Computed values

With DD-PBE0 on HSE06 geometries, we obtain for Mg on Si's site next to Ti on Si's site in 4H-SiC (P63mc) (4H polytype, charge 0, spin 1, on the quasi-cubic site of Si and the quasi-cubic site of Si, about C1 symmetry, nucleus: Si with 4 C at 1.86 to 1.88 Å, 1.86 Å from the atom with the most spin) (remark: the ground state is unsure; the isotropic part lacks core polarization) a Fermi-contact hyperfine coupling a for silicon-29 of 11.9 MHz and a ²⁹Si anisotropic hyperfine parameter b (with A∥ = a + 2b) of -0.35 MHz.

With r²SCAN on HSE06 geometries, we obtain for the (Liᵢ + Au_Si) complex in diamond cubic Si (Fd-3m) (charge +1, spin 3/2, about C3v symmetry, nucleus: Si with 4 Si at 2.36 Å, 5.96 Å from the atom with the most spin, mean of 6 alike) (remark: the ground state is unsure; the isotropic part lacks core polarization) a Fermi-contact hyperfine coupling a for silicon-29 of -7.07 MHz and a ²⁹Si anisotropic hyperfine parameter b (with A∥ = a + 2b) of -1.55 MHz.